A free-standing 2D crystal of magnesium iodide (MgI2) was studied in r2SCAN+rVV10, where its conduction band minimum below the vacuum level equals 2.4 eV.